According to TASK on r2SCAN+rVV10 geometries, a short-circuited Mo(110)/Hf0.5Zr0.5O2(001)/Mo(110) capacitor with a polar Pca2_1 film (8 cation planes thick, ordered alloy, bcc Mo strained to fit the film, abrupt single-domain model, polarization counted from cubic fluorite, with 1 O removed for each outermost cation at its top interface, polarized away from the top interface) (remark: not checked against measurements) has an out-of-plane internal field E_int in the film (positive if parallel to the polarization) of 1.1 MV/cm.